[SOGGA] NaMg2AlSe4 (I-42m, No. 121), (100) face, 9.4 Å thick film (remark: doubtful: it includes the strain energy of another functional's geometry): surface energy = 0.63 J/m²